DFT results

Within r2SCAN, the (110) facet of CaC2-type LaC2 (film 14.0 angstroms in thickness) is found to have a work function of 2.24 eV.